| formula | system | functional | remark | result |
|---|---|---|---|---|
| bare (-111) surface of monoclinic HfO2 | Si atom (bonded to 3 H and N; one of 2 alike) of intact adsorbed trisilylamine, adsorbed at an areal density of 0.76/nm² | PBEsol ΔSCF on r2SCAN+rVV10 geometries | its lab check passed, but had no case like this; at best metastable, as a reacted form is lower | Si 2p3/2 core ionization energy (relative to the vacuum level of the surface with no adsorbate, calibrated using one experimental peak) 106.37 eV |
| amorphous SiO2 of low density | reaction Si-O + H2 → Si-H + H-O of one molecule with one Si-O bond, at one 1.61 Å bond picked as typical, with the attacked Si bonded to 4 O, and the leaving O to 2 Si at an angle of 146° to the bond | r2SCAN+rVV10 | barely checked against measurements; the glass is a bond-switching model; probably about 0.2 eV too low, to judge by coupled cluster on molecules; the attacked bond doesn't fully break | saddle-point energy (isolated molecule + pristine glass taken as zero) 2.52 eV; E_act with respect to the molecule's most favorable state next to the bond 2.62 eV |